Calculated properties

1. AlN (aluminum nitride), substitutional Cr on the Al site (Cr(Al)), charge -2, spin 5/2, about C3v symmetry, nucleus: Al with 4 N at 1.88 to 1.89 Å, 5.1 Å from the atom with the most spin: DD-PBE0 on HSE06 geometries (remark: the isotropic part lacks core polarization) ²⁷Al Fermi contact coupling A_iso 2.59 MHz, ²⁷Al anisotropic hyperfine constant b (A∥ = a + 2b) 0.27 MHz
2. alpha-aluminum oxide, substitutional Re on the Al site (Re(Al)), charge -1, spin 1/2, about C1 symmetry, nucleus: Al with 6 O at 1.81 to 1.99 Å, 3.51 Å from the atom with the most spin: HSE06 (remark: the isotropic part lacks core polarization) ²⁷Al Fermi contact coupling A_iso 6.72 MHz, ²⁷Al anisotropic hyperfine constant b (A∥ = a + 2b) 0.80 MHz